According to DFT (PBE), B1 ScAs has a density of states within about 0.2 eV of the Fermi level of 0.134 states/eV per atom, a shear modulus (Hill average) of 54.27 GPa, a Young's modulus (Hill average) of 134.4 GPa, an elastic constant C11 of 192.3 GPa, an elastic constant C12 of 32.20 GPa and an elastic constant C44 of 41.64 GPa.

According to DFT (PBE), BaCaNb2O6 (Amm2) has a density of states within about 0.2 eV of the Fermi level of 0.264 states/eV per atom.

According to optB88-vdW, Ni4SiGe3 (Cm) (uniaxial ε_[100] = -2.4%, ε_⊥ = 0) has a density of states within about 0.2 eV of the Fermi level of 0.365 states/eV per atom.

At the DFT (PBEsol) level, CoFe (Imma) shows a density of states within about 0.2 eV of the Fermi level of 0.708 states/eV per atom, a mean Fermi velocity of 3.734 10⁵ m/s, a spin polarisation near the Fermi level of -58.64 % and a largest spin moment on one atom of 2.592 μB. In the lab, CoFe (Pm-3m) shows an ordered moment of 2.8 μB (for Fe, ordered alloy, approximate, neutron diffraction and magnetization).

At the DFT (PBE) level, AsSb3 (Cm) ((100) plane strained biaxially by +0.5%) (remark: doubtful) shows a density of states within about 0.2 eV of the Fermi level of 0.074 states/eV per atom.

At the LDA (VWN) level, NiPtAu2 (P-6m2) shows a density of states within about 0.2 eV of the Fermi level of 0.976 states/eV per atom, a mean Fermi velocity of 3.454 10⁵ m/s, a spin polarisation near the Fermi level of -48.44 % and a largest spin moment on one atom of 0.368 μB.

According to r2SCAN meta-GGA, CoNiSi2 (Pmc2_1) has a density of states within about 0.2 eV of the Fermi level of 0.306 states/eV per atom.

At the r2SCAN meta-GGA level, Ti2Si3C3Sn2 (R3m) shows a density of states within about 0.2 eV of the Fermi level of 0.390 states/eV per atom.

At the DFT (PBE) level, IrCoAl2 (Fm-3m) (ε_[111] = +1%, uniaxial) shows a density of states within about 0.2 eV of the Fermi level of 0.393 states/eV per atom and a mean Fermi velocity of 3.549 10⁵ m/s.

At the optB86b-vdW level, Li2OsFeN6 (R-3) (at 4 gigapascals) shows a density of states within about 0.2 eV of the Fermi level of 0.628 states/eV per atom, a spin polarisation near the Fermi level of 21.35 % and a largest spin moment on one atom of 0.733 μB.

At the DFT-LDA level, CuGe2SnTe5 (P3m1) shows a density of states within about 0.2 eV of the Fermi level of 0.603 states/eV per atom.

According to DFT-LDA, Fe5Co3Ni2 (P4/mmm) (remark: doubtful) has a density of states within about 0.2 eV of the Fermi level of 1.193 states/eV per atom.

At the r2SCAN meta-GGA level, HgIn (R-3m) shows a density of states within about 0.2 eV of the Fermi level of 0.379 states/eV per atom and a mean Fermi velocity of 13.33 10⁵ m/s.

According to DFT (PBEsol), TiVCu3Pb3 (P4mm) has a density of states within about 0.2 eV of the Fermi level of 0.792 states/eV per atom, a spin polarisation near the Fermi level of 37.51 % and a largest spin moment on one atom of 1.858 μB.

At the GFN1-xTB (tight binding) level, PbSi3C2Ge2 (P3m1) (at 6 gigapascals) (remark: doubtful: the k-mesh, or the interpolation on it, may be too coarse) shows a density of states within about 0.2 eV of the Fermi level of 0.201 states/eV per atom.

At the DFT-LDA level, Zr2TiC (P63/mmc) (+1.6% biaxial strain in the (0001) plane) shows a density of states within about 0.2 eV of the Fermi level of 0.643 states/eV per atom.

According to DFT (PBE), MoN (P63/mmc) (+1.8% shear strain between [1-100] and [0001]) has a density of states within about 0.2 eV of the Fermi level of 0.396 states/eV per atom, an energy relative to the unstrained cell of 2.215 meV/atom and a shear stress of 3.881 GPa.

At the LDA (VWN) level, CuGe2SnO5 (P3m1) shows a density of states within about 0.2 eV of the Fermi level of 0.265 states/eV per atom.

According to DFT-LDA, BiTiO3 (Pm-3m) (at 4 gigapascals) has a density of states within about 0.2 eV of the Fermi level of 0.438 states/eV per atom.

According to PBEsol+D3+SOC, ZnSnN2 (P-6m2) has a density of states within about 0.2 eV of the Fermi level of 0.264 states/eV per atom.

According to r2SCAN+D3(BJ), α-Sn has a density of states within about 0.2 eV of the Fermi level of 0.028 states/eV per atom.

At the AM05 level, LiAg (Pm-3m) (on the lattice of MgAg) shows a density of states within about 0.2 eV of the Fermi level of 0.297 states/eV per atom and an elastic constant C12 of 19.76 GPa.

At the DFT (PBE) level, RuAl (P-6m2) (at the lattice parameters of CoAl) shows a density of states within about 0.2 eV of the Fermi level of 0.519 states/eV per atom and a mean Fermi velocity of 6.261 10⁵ m/s.

According to r2SCAN meta-GGA, Y2Re4SiGeC2 (Amm2) (at 6 gigapascals) has a density of states within about 0.2 eV of the Fermi level of 0.457 states/eV per atom.